diantimony pentasulfide (C2/c)
functional: r2SCAN
average distance from the S site to its first coordination shell: 2.616 angstrom

CuS₄W (P2/c)
functional: PBEsol
average distance from the S site to its first coordination shell: 2.350 angstrom

ordered In₁.₅Al₀.₅S₃ (Cm)
functional: r²SCAN+D3(BJ)
average distance from the S site to its first coordination shell: 2.491 angstrom